Computed values

HSE06 gives a F–F defect pair (F(O)–F(O)) in HZO (HfZrO4) in #7 (polar orthorhombic phase, Hf and Zr in alternate (001) planes, charge -1, spin 1/2, on the O site with 1 Hf and 2 Zr at a mean 2.11 Å and the O site with 1 Hf and 2 Zr at a mean 2.11 Å, about C1 symmetry, nucleus: Zr with 5 O at 2.17 to 2.80 Å and 2 F at 2.20 to 2.32 Å, with the most spin) (remark: this charge is never the stable one) a N↑ − N↓ in the atom's Voronoi cell of 0.454 electrons, a s-projected spin magnetization within the atom's PAW sphere of 0.034 electrons, a local p-channel spin population (PAW-sphere projection) of 0.001 electrons, a d-orbital spin population in the atom's PAW sphere of 0.293 electrons and an atomic f spin population ρf (PAW sphere) of 0.001 electrons.
HSE06 gives a Lu–Nb defect pair (Lu(Hf)–Nb(Hf)) in monoclinic hafnia (charge +1, spin 1/2, about C1 symmetry, nucleus: Lu with 7 O at 2.15 to 2.33 Å, part of the defect, 2.33 Å from the atom with the most spin) a N↑ − N↓ in the atom's Voronoi cell of -0.003 electrons, a s-projected spin magnetization within the atom's PAW sphere of -0.001 electrons, a local p-channel spin population (PAW-sphere projection) of -0.001 electrons, a d-orbital spin population in the atom's PAW sphere of -0.006 electrons and an atomic f spin population ρf (PAW sphere) of 0.002 electrons.
r2SCAN on HSE06 geometries gives a pair made of Ga incorporated on the Si sublattice and vanadium incorporated on the Si sublattice in 4H-silicon carbide (4H polytype, charge -1, spin 1/2, on the hexagonal site of Si and the quasi-cubic site of Si, about Cs symmetry, nucleus: V with 4 C at 1.92 to 1.98 Å, part of the defect and with the most spin) a N↑ − N↓ in the atom's Voronoi cell of 0.981 electrons.
DD-PBE0 on HSE06 geometries gives a Mg–vacancy defect pair (Mg(Ga)–Va(P)) in gallium(III) phosphide (GaP) (charge -3, spin 1/2, about Cs symmetry, nucleus: P with 4 Ga at 2.35 to 2.45 Å, 2.45 Å from the atom with the most spin, mean of 2 alike) a N↑ − N↓ in the atom's Voronoi cell of 0.017 electrons.
DD-PBE0 on HSE06 geometries gives Y on Zr's site next to Y on Zr's site in monoclinic ZrO2 in P21/c (charge -1, spin 1/2, about C1 symmetry, nucleus: Y with 7 O at 2.18 to 2.34 Å, part of the defect, 2.34 Å from the atom with the most spin) (remark: this charge is never the stable one) a N↑ − N↓ in the atom's Voronoi cell of -0.006 electrons.
PBEsol on HSE06 geometries gives B on Ga's site next to a vacancy of Ga in zinc-blende GaAs in F-43m (charge 0, spin 3/2, about Cs symmetry, nucleus: As with 4 Ga at 2.45 to 2.47 Å, 8.35 Å from the atom with the most spin) (remark: the ground state is unsure; not a gapped ground state in this method) a N↑ − N↓ in the atom's Voronoi cell of 0.042 electrons.
DD-PBE0 on HSE06 geometries predicts that C on P's site next to P on In's site in zinc-blende InP in F-43m (charge 0, spin 1/2, about Cs symmetry, nucleus: In with 1 C at 2.32 Å and 3 P at 2.58 to 2.61 Å, 5.98 Å from the atom with the most spin) has a N↑ − N↓ in the atom's Voronoi cell of 0.025 electrons.
HSE06 predicts that vanadium incorporated on the Hf sublattice in zircon-type hafnium orthosilicate (charge -2, spin 3/2, about C2v symmetry, nucleus: Si with 4 O at 1.61 to 1.63 Å, 2.73 Å from the atom with the most spin) has a N↑ − N↓ in the atom's Voronoi cell of 0.001 electrons and a local p-channel spin population (PAW-sphere projection) of -0.001 electrons.